First-principles data

1. SrInN(100) slab in P4/nmm, No. 129, 5.8 Å slab: vdW-DF2 conduction band minimum below the vacuum level 3.17 eV
2. Mg₄HfSnO₈ in F4̄3m, No. 216, Bi incorporated on the Sn sublattice, substitution level 1/4: MS-PBEl total spin magnetic moment of the cell 0.999 Bohr magnetons, max. atomic spin moment ms 0.174 Bohr magnetons